DFT results

compound; space group; case; method; remark; binding energy (of the most stable configuration found, positive if they attract) [eV]
NiAl; Pm-3m; O-O pair (O off-centre on a vacant Ni site), CsCl type structure, 108-site supercell; r2SCAN; "not checked against measurements; may include binding to the vacancy beside O; the two sharing one site, which wasn't tried, may be lower; the interaction reaches far, so further shells and periodic images may matter"; 1.344